Task: estimate the AK13 result for the Va_O^× defect (6-fold site) in CrNa2O4Sc (P2/m) (cell size N_atoms = 32).
Answer: net spin magnetization integrated over the cell 12 μ_B and largest on-site spin moment 3.496 μ_B

Q: What does PBEsol+SOC give for the Mo_Se defect in trigonal selenium (x_Mo = 5.56%) (remark: doubtful: the moment doesn't fit the electron count, so bands are partly filled on this k-mesh)?
A: The net spin magnetization integrated over the cell is 1.639 μ_B, the largest on-site spin moment is 1.063 μ_B and the maximum magnitude of the site-projected orbital moment is 0.004 μ_B.

Q: What does r2SCAN give for a neutral Cu interstitial in Ca6TiO8 (Fm-3m) (30-atom cell)?
A: The net spin magnetization integrated over the cell is 1 μ_B and the largest on-site spin moment is 0.214 μ_B.

Task: estimate the PBEsol result for the Sb_Zn defect in ordered ZnSe0.25Te0.75 (P-43m) (site fraction 1/16).
Answer: net spin magnetization integrated over the cell 0.926 μ_B and largest on-site spin moment 0.249 μ_B

Task: estimate the WC result for a neutral In vacancy (site 4 of 6) in In2NP (P3m1) (36-atom cell) (remark: doubtful: the moment doesn't fit the electron count, so bands are partly filled on this k-mesh).
Answer: net spin magnetization integrated over the cell 1.585 μ_B and largest on-site spin moment 0.548 μ_B

Task: estimate the PBEsol+D3(BJ) result for the As_S defect in Li6S2Se (C2/m) (site fraction 1/8).
Answer: net spin magnetization integrated over the cell 1 μ_B and largest on-site spin moment 0.240 μ_B

Task: estimate the r2SCAN result for a neutral Cs vacancy in Cs2AgIrCl6 (Fm-3m) (30-atom cell).
Answer: net spin magnetization integrated over the cell 1.002 μ_B and largest on-site spin moment 0.289 μ_B

Task: estimate the HSE06 result for the Va_Cs^× defect (9-fold site) in ordered CsSrAs0.5Sb0.5 (P4mm) (cell size N_atoms = 24).
Answer: net spin magnetization integrated over the cell 1 μ_B and largest on-site spin moment 0.104 μ_B

Q: What does PBEsol give for the Va_Ca^× defect in Ca2FeLaO6 (R-3) (cell size N_atoms = 40) (remark: not the ground state)?
A: The net spin magnetization integrated over the cell is 14 μ_B and the largest on-site spin moment is 2.262 μ_B.

Task: estimate the LDA result for Sb substituting for Se (site 4 of 4) in Mg3Pb4S3Se4 (Cm) (1 in 12) (remark: doubtful: the moment doesn't fit the electron count, so bands are partly filled on this k-mesh).
Answer: net spin magnetization integrated over the cell 0.538 μ_B and largest on-site spin moment 0.197 μ_B

Q: What does PBEsol give for the K_Ba defect in barium indate (C2/m) (x_K = 12.5%)?
A: The net spin magnetization integrated over the cell is 1 μ_B and the largest on-site spin moment is 0.493 μ_B.

Q: What does LC-ωPBE give for the As_In^× defect (site 7 of 7) in ordered In0.875Ga0.125As0.125Sb0.875 (Cm) (cell size N_atoms = 48) (remark: doubtful)?
A: The net spin magnetization integrated over the cell is 0.500 μ_B and the largest on-site spin moment is 0.109 μ_B.

Q: What does r2SCAN+D4 give for the Sb_S defect (site 5 of 5) in Cd4S5TeZn2 (P1) (site fraction 1/10) (remark: doubtful)?
A: The net spin magnetization integrated over the cell is 0.333 μ_B and the largest on-site spin moment is 0.079 μ_B.

Q: What does PBEsol give for the Zr_V defect in barium orthovanadate (R-3m) (site fraction 1/4)?
A: The net spin magnetization integrated over the cell is 1 μ_B and the largest on-site spin moment is 0.362 μ_B.

Task: estimate the HSE06 result for the Mn_Fe defect in FeS6Ta3 (P6322) (site fraction 1/4).
Answer: net spin magnetization integrated over the cell 7.455 μ_B and largest on-site spin moment 4.298 μ_B

Q: What does PBEsol give for the Pt_Ni defect in ilmenite nickel titanate (site fraction 1/8) (remark: not the ground state)?
A: The net spin magnetization integrated over the cell is 14 μ_B and the largest on-site spin moment is 1.496 μ_B.

Q: What does r2SCAN+rVV10 give for the Ru_Ca defect in calcium fluoride (Fm-3m) (site fraction 1/8)?
A: The net spin magnetization integrated over the cell is 4 μ_B and the largest on-site spin moment is 3.308 μ_B.

Q: What does PBEsol give for the Ge_Te defect in wurtzite magnesium telluride (P63mc) (site fraction 1/18)?
A: The net spin magnetization integrated over the cell is 2 μ_B and the largest on-site spin moment is 0.655 μ_B.

Q: What does PBEsol give for In substituting for Sn (next to 3 Se and 3 Te) in Pb4Sn2SeTe5 (P3m1) (1 in 6) (remark: doubtful: the moment doesn't fit the electron count, so bands are partly filled on this k-mesh)?
A: The net spin magnetization integrated over the cell is 0.644 μ_B and the largest on-site spin moment is 0.109 μ_B.

Task: estimate the r2SCAN result for the Co_Ag defect (next to 7 Ag and 3 Te) in Ag3RbTe2 (P-1) (site fraction 1/18).
Answer: net spin magnetization integrated over the cell 2 μ_B and largest on-site spin moment 1.877 μ_B

Q: What does BEEF-vdW give for the Hg_Ga defect (site 2 of 3) in ordered In0.625Ga0.375Se0.625S0.375 (P3m1) (x_Hg = 11.1%) (remark: doubtful)?
A: The net spin magnetization integrated over the cell is 0.123 μ_B and the largest on-site spin moment is 0.011 μ_B.

Task: estimate the PBEsol result for the O_i^× defect in Br6CrCs2In (Fm-3m) (cell size N_atoms = 30) (remark: not the ground state).
Answer: net spin magnetization integrated over the cell 11 μ_B

Task: estimate the LDA (VWN) result for As substituting for Te in Ag2TeI4 (I4/m) (1 in 4).
Answer: net spin magnetization integrated over the cell 1 μ_B and largest on-site spin moment 0.501 μ_B

Task: estimate the TASK result for the Sn_Br^× defect (2-fold site) in tin(II) bromide (P63/m) (cell size N_atoms = 36).
Answer: net spin magnetization integrated over the cell 1 μ_B and largest on-site spin moment 0.217 μ_B